Computed values

Within DFT (PBE), a substitutional aluminum impurity at the germanium site (Al_Ge) in scheelite HfGeO4 (Al doping level: 12.5%) is found to have a total magnetization of the cell of 0.999 Bohr magnetons and a maximum spin magnetic moment on a single atom of 0.092 Bohr magnetons.